{"compound": "orthorhombic MgPtSi", "space_group": "Pnma", "method": "r2SCAN meta-GGA", "mean net atomic charge of Mg from Bader analysis [e]": 1.65, "mean net atomic charge of Pt from Bader analysis [e]": -2.12, "mean net atomic charge of Si from Bader analysis [e]": 0.46}
{"compound": "tetragonal RuAsO4", "space_group": "I4_1md", "method": "r2SCAN meta-GGA", "mean net atomic charge of Ru from Bader analysis [e]": 1.70, "mean net atomic charge of As from Bader analysis [e]": 2.66, "mean net atomic charge of O from Bader analysis [e]": -1.09}
{"compound": "orthorhombic NbNiRh", "space_group": "Amm2", "method": "r2SCAN meta-GGA", "mean net atomic charge of Nb from Bader analysis [e]": 1.29, "mean net atomic charge of Ni from Bader analysis [e]": -0.42, "mean net atomic charge of Rh from Bader analysis [e]": -0.87}
{"compound": "monoclinic KAgPuTeSe2", "space_group": "P2_1/m", "method": "r2SCAN+rVV10", "mean net atomic charge of K from Bader analysis [e]": 0.81, "mean net atomic charge of Ag from Bader analysis [e]": 0.09, "mean net atomic charge of Pu from Bader analysis [e]": 1.77, "mean net atomic charge of Te from Bader analysis [e]": -0.55, "mean net atomic charge of Se from Bader analysis [e]": -1.06}
{"compound": "Li4AmSb2", "space_group": "R-3m", "method": "r2SCAN meta-GGA", "mean net atomic charge of Li from Bader analysis [e]": 0.86, "mean net atomic charge of Am from Bader analysis [e]": 1.19, "mean net atomic charge of Sb from Bader analysis [e]": -2.31}
{"compound": "In3SnTe4", "space_group": "I4/mmm", "method": "r2SCAN+rVV10", "mean net atomic charge of In from Bader analysis [e]": 0.67, "mean net atomic charge of Sn from Bader analysis [e]": 0.67, "mean net atomic charge of Te from Bader analysis [e]": -0.67}
{"compound": "orthorhombic neodymium orthoferrite", "space_group": "Pnma", "method": "r2SCAN+U", "mean net atomic charge of Nd from Bader analysis [e]": 2.21, "mean net atomic charge of Fe from Bader analysis [e]": 1.89, "mean net atomic charge of O from Bader analysis [e]": -1.36}
{"compound": "HfVCo", "space_group": "Amm2", "method": "r2SCAN meta-GGA", "mean net atomic charge of Hf from Bader analysis [e]": 1.21, "mean net atomic charge of V from Bader analysis [e]": 0.05, "mean net atomic charge of Co from Bader analysis [e]": -1.26}
{"compound": "monoclinic Na2Rh2US6", "space_group": "C2/m", "method": "r2SCAN meta-GGA", "mean net atomic charge of Na from Bader analysis [e]": 0.86, "mean net atomic charge of Rh from Bader analysis [e]": 0.59, "mean net atomic charge of U from Bader analysis [e]": 2.08, "mean net atomic charge of S from Bader analysis [e]": -0.83}
{"compound": "monoclinic Li4InSbO6", "space_group": "C2", "method": "r2SCAN meta-GGA", "mean net atomic charge of Li from Bader analysis [e]": 0.91, "mean net atomic charge of In from Bader analysis [e]": 1.91, "mean net atomic charge of Sb from Bader analysis [e]": 2.98, "mean net atomic charge of O from Bader analysis [e]": -1.42}
{"compound": "monoclinic Rh5Ir7", "space_group": "C2/m", "method": "r2SCAN meta-GGA", "mean net atomic charge of Rh from Bader analysis [e]": 0.09, "mean net atomic charge of Ir from Bader analysis [e]": -0.06}
{"compound": "rhombohedral Mn3Cr9S16", "space_group": "R3m", "method": "r2SCAN meta-GGA", "mean net atomic charge of Mn from Bader analysis [e]": 1.25, "mean net atomic charge of Cr from Bader analysis [e]": 1.40, "mean net atomic charge of S from Bader analysis [e]": -1.02}